Simulation summary

Ag₃In₄ in I4/mmm, No. 139 (+3% isotropic strain within the (001) plane) was studied in LDA, where its lattice parameter a equals 3.171 Å, its unit-cell edge length c equals 28.34 Å, its crystallographic density D_x equals 9.123 g/cc, its mean nearest-neighbour (NN) spacing equals 2.952 Å, its shortest Ag–X distance (X in the first shell) equals 2.940 Å and its distance from Ag to its farthest first-shell neighbor equals 3.171 Å.

AlGaSc₂ in Cmmm, No. 65 (+2.4% isotropic strain within the (100) plane) was studied in PBE, where its lattice parameter a equals 6.144 Å, its lattice parameter b equals 7.952 Å, its unit-cell edge length c equals 3.220 Å, its crystallographic density D_x equals 3.939 g/cc, its mean nearest-neighbour (NN) spacing equals 2.984 Å and its shortest Ga–X distance (X in the first shell) equals 2.984 Å.